Simulation summary

r2SCAN+rVV10 predicts that a single Cu adatom on Ir(111) under 1.5% of biaxial compression has an adatom–Ir bond length (shortest) at the most stable site of 2.49 Å, an adsorption height at the most stable site, measured from the clean surface's topmost atom of 1.95 Å, a q_Bader at the most stable adsorption site of 0.31 e, an adatom local spin magnetic moment, magnitude, by Hirshfeld analysis at the energetically most favourable site of 0.00 Bohr magnetons and an E_hcp − E_fcc of 0.035 eV.